DFT results

crystal  case  method  remark  result
a-Si3N4 with 4.3 NH2/nm² and 4.3 NH/nm²  reaction N-H* + Ru(tmm)(CO)3 → N-Ru(CO)3(tmm·H)* (Ru(tmm)(CO)3 = tricarbonyl(trimethylenemethane)ruthenium) at a full inhibitor layer of benzenethiol (bound by PhSH + NH2* → C6H5S* + NH3; 3.4 per nm²), simulation cell cross-section 1.16 nm²  ωB97M-V//r2SCAN+rVV10  not checked against measurements; from a constrained structure, not a true saddle; its edge-sharing tetrahedra may be unusually reactive; one patch of a glass that a learned potential made; the slab has a lower form  transition-state energy relative to the separated reactants 3.70 eV; activation energy Ea referenced to the adsorbed state 4.28 eV; ETS(inhibited) − ETS(uninhibited), each at its best site 3.15 eV
amorphous HfO2 with 6.7 OH per 100 Å² of surface  reaction O-H* + HfCp(NMe2)3 → O-Hf(C5H5)(NMe2)2* + HNMe2 (HfCp(NMe2)3 = (cyclopentadienyl)tris(dimethylamido)hafnium) at a full inhibitor layer of butylphosphonic acid (bound by BuPO3H2 + OH* → PC4H10O3* + H2O; 3.3 per nm²), simulation cell cross-section 1.19 nm²  r2SCAN+rVV10  not checked against measurements; from a constrained structure, not a true saddle; one patch of a glass that a learned potential made  transition-state energy relative to the separated reactants 3.94 eV; activation energy Ea referenced to the adsorbed state 4.80 eV; ETS(inhibited) − ETS(uninhibited), each at its best site 5.67 eV
densified amorphous SiO2  reaction Si-O + HF → Si-F + H-O of one molecule with one Si-O bond, mean over 3 typical bonds  rev-vdW-DF2 on r2SCAN+rVV10 geometries  barely checked against measurements; the glass is a bond-switching model; probably about 0.2 eV too low, to judge by coupled cluster on molecules; at some sites the attacked bond doesn't fully break  energy of the activated complex relative to the free gas and the bare glass 1.12 eV; activation energy Ea from the lowest-energy pre-reaction state at the bond 0.91 eV
clean Ru(0001)  reaction Ru(tmm)(CO)3 → C7H5O3Ru* + H* (by C-H scission; Ru(tmm)(CO)3 = tricarbonyl(trimethylenemethane)ruthenium) at a full inhibitor layer of pentanenitrile (bound by BuCN → C5H8N* + ½ H2; 2.5 per nm²), simulation cell cross-section 1.57 nm²  rev-vdW-DF2//r2SCAN+rVV10  not checked against measurements  transition-state energy relative to the separated reactants 0.60 eV; activation energy Ea referenced to the adsorbed state 1.21 eV; ETS(inhibited) − ETS(uninhibited), each at its best site 3.64 eV; ΔEr for forming the adsorbed products from the non-interacting reactants 0.22 eV
bare W(110)  reaction MoOF4 → MoF4* + O* at a full inhibitor layer of bis(dimethylamino)dimethylsilane (bound by SiMe2(NMe2)2 → SiC4H12N* + C2H6N*; 1.3 per nm²), less one molecule per cell,, 1.48 nm² cell  optB88-vdW//r2SCAN+rVV10  not checked against measurements  transition-state energy relative to the separated reactants -4.04 eV; ETS(inhibited) − ETS(uninhibited), each at its best site -0.40 eV; ΔEr for forming the adsorbed products from the non-interacting reactants -4.80 eV
clean TiN(100)  reaction Mo(PhEt)2 → Mo(PhEt)* + PhEt* (Mo(PhEt)2 = bis(ethylbenzene)molybdenum) at a full inhibitor layer of butanal (bound by butanal → C4H7O* + ½ H2; 5.6 per nm²), less one molecule per cell,, simulation cell cross-section 1.78 nm²  r2SCAN+rVV10  not checked against measurements; from a constrained structure, not a true saddle  transition-state energy relative to the separated reactants 7.54 eV; activation energy Ea referenced to the adsorbed state 8.46 eV; ETS(inhibited) − ETS(uninhibited), each at its best site 7.56 eV
clean Mo(110)  reaction [C5H7O2]* + Mo(MeCp)(CO)2(NO) → [C5H7O2]Mo(MeCp)(CO)(NO)* + CO (Mo(MeCp)(CO)2(NO) = dicarbonyl(methylcyclopentadienyl)(nitrosyl)molybdenum) at a full inhibitor layer of acetylacetone (enol) (bound by Hacac → C5H7O2* + ½ H2; 3.3 per nm²), simulation cell cross-section 1.54 nm²  r2SCAN+rVV10  not checked against measurements; an unconfirmed saddle  transition-state energy relative to the separated reactants 2.02 eV; activation energy Ea referenced to the adsorbed state 2.67 eV